First-principles data

When GeAs2O7 (C2) is calculated with r2SCAN+rVV10, averaged at 300 K, the mean hole mass is 2.53 mₑ.